{"formula": "MgSn5Te6", "sg": "C2/m", "xc": "PBEsol", "remark": "without LO-TO splitting", "ω_max(Γ) [cm^-1]": 167}
{"formula": "Al3 As4 Ga2 P1(010) surface", "sg": "Imm2, No. 44", "case": "film thickness 8.0 Å", "xc": "r²SCAN+SOC", "remark": "doubtful: it includes the strain energy of another functional's geometry", "specific surface energy [J/m2]": 0.82}
{"formula": "HfSnPtSe6", "sg": "Cm", "xc": "HSE06+D3", "a-axis length [Å]": 14.35, "cell parameter along the b axis [Å]": 3.744, "cell length c [Å]": 8.611, "volumetric mass density [g/cc]": 7.247, "mean nearest-neighbor separation [Å]": 2.572, "angle β between the conventional lattice vectors a and c [deg]": 106.8}
{"formula": "As1 C1 Nb3", "sg": "Cmcm, No. 63", "xc": "r²SCAN", "average volume per atom [Å³ per atom]": 14.8}